Calculated properties

formula  system  method  remark  result
HfO2(-111) (monoclinic, hydroxylated, 2.3 terminal OH nm⁻² + 2.3 bridging OH nm⁻²)  C atom (in C6H14O2Ti; bonded to 3 H and C; 3.6 Å above the adsorbate-free surface's top heavy atom; one of 2 alike) of the adsorbed product of the step O-H* + O-Ti(OiPr)3* → (O)2Ti(OiPr)2* + iPrOH (earlier: Ti(OiPr)4 binds at O-H and loses OiPr as iPrOH), adsorption density 0.76 nm⁻²  PBEsol ΔSCF on r2SCAN+rVV10 geometries  its lab check passed, but had no case like this; the product may have lower forms  C 1s BE (vs. E_vac of the adsorbate-free surface, one-point calibration to experiment) 289.99 eV
Ru(0001), with a quarter layer of O in hcp hollows (2×2)  C atom (bonded to 2 H, C and Si) of intact adsorbed (3-aminopropyl)triethoxysilane, coverage 0.57 per nm²  r2SCAN ΔSCF on r2SCAN+rVV10 geometries  its lab check passed, but had no case like this  EB(C 1s) (EF = 0, calibrated to one experimental line) 284.80 eV
OH- and H-passivated Si(100)-2×1 (one of each per dimer, OH lining one side of the row and H the other)  C atom (in C12H31MoN4; bonded to 3 H and N; C-N 1.46 Å; one of 2 alike) of reacted Mo(NtBu)2(NMe2)2 (turned into C12H31MoN4 (with H from the slab, on O)), adsorption density 0.42 nm⁻²  r2SCAN ΔSCF on r2SCAN+rVV10 geometries  its lab check passed, but had no case like this; the surface is metastable, as it has a lower form; other products may be lower  C 1s BE (vs. E_vac of the adsorbate-free surface, one-point calibration to experiment) 289.55 eV
α-cristobalite SiO2(101) with 4.9 single silanols per nm²  C atom (in C5H14OSbSiTe; bonded to 3 H and C) of the adsorbed product of the step O-Sb(OEt)2* + Te(SiMe3)2 → O-Sb(OEt)(Te(SiMe3))* + SiMe3(OEt) (earlier: Sb(OEt)3 binds at O-H and loses OEt as EtOH), coverage 0.61 per nm²  HSE06 ΔSCF on r2SCAN+rVV10 geometries  its lab check passed, but had no case like this; the product may have lower forms; less sure, as electrons probably drifted into a level that the hole pulls down  C 1s BE (vs. E_vac of the adsorbate-free surface, one-point calibration to experiment) 290.27 eV
hydroxylated monoclinic ZrO2 (-111) facet with 4.5 μ-OH groups per nm²  C atom (bonded to 3 H and In; 1.3 Å above the adsorbate-free surface's top heavy atom) of intact adsorbed InMe3, adsorption density 0.75 nm⁻²  r2SCAN ΔSCF on r2SCAN+rVV10 geometries  its lab check passed, but had no case like this; a bond of the surface opens  C 1s BE (vs. E_vac of the adsorbate-free surface, one-point calibration to experiment) 288.05 eV
hydroxylated α-Al2O3(0001) surface with 15.3 bridging OH groups per nm²  C atom (in a molecule with no bond to the surface; bonded to 2 H, C and S) of intact adsorbed HexSH, adsorption density 0.73 nm⁻²  HSE06 ΔSCF on r2SCAN+rVV10 geometries  its lab check passed, but had no case like this  C 1s BE (vs. E_vac of the adsorbate-free surface, one-point calibration to experiment) 290.06 eV
clean TiN(100) slab  C atom (bonded to 3 F, and to Ti of the surface) of intact adsorbed CF3, adsorption density 0.86 nm⁻²  PBEsol ΔSCF on r2SCAN+rVV10 geometries  its lab check passed, but had no case like this  EB(C 1s) (EF = 0, calibrated to one experimental line) 289.48 eV
bare CoSi2(111), ending in a Si-Co-Si trilayer  C atom (bonded to 2 H, N and C) of intact adsorbed HNEtMe, coverage 0.91 per nm²  r2SCAN ΔSCF on r2SCAN+rVV10 geometries  its lab check passed, but had no case like this  EB(C 1s) (EF = 0, calibrated to one experimental line) 286.03 eV